Calculated properties

Within r2SCAN+rVV10//rev-vdW-DF2, the reaction cyclo[CH(SiH3)CHCHCHCH]* → (Cp)* + SiH3* on Si-terminated hexagonal MoSi2(10-11) (remark: the same calculation in rev-vdW-DF2 missed its lab check; the surface itself rearranges) is found to have an activation barrier from the adsorbed reactant of 1.58 eV and an energy of the transition state relative to the gas-phase reactant of 0.22 eV.